| compound | space group | functional | bulk modulus [GPa] |
|---|---|---|---|
| RuCo2Ni2RhAl6 | Pmm2 | r2SCAN | 190 |